Computed values

| Compound | Symmetry | Functional | Atomic volume [A^3/atom] |
|---|---|---|---|
| Pt₆Ta₇ | R3̄m | r²SCAN | 17 |